DFT results

According to mBJ, tetragonal GeSiS₄ (space group I4̄, tetragonal) (+3% uniaxial strain along [001], other dimensions held) has a computed minimum direct band gap of 3.292 eV.
According to GGA-PBEsol, tetragonal Li₄Ti₂SiGeO₁₀ (space group P4̄m2, tetragonal) (+3.6% biaxial strain in the (001) plane, other dimensions held) has a computed minimum direct band gap of 3.502 eV.
At the GW (G₀W₀@PBE) level, monoclinic HfPtS₄ (space group P2/m, monoclinic) (-1% biaxial strain in the (100) plane) (remark: doubtful: the step to a band edge, which was taken from another method's bands, may not hold here) shows a computed minimum direct band gap of 1.461 eV.
At the GGA-PBEsol level, bct Si (space group I4/mmm) shows a computed minimum direct band gap of 0.329 eV. In experiments on Si (phase not stated), the smallest direct gap is 3.4 eV (4.2 K, at the Γ point).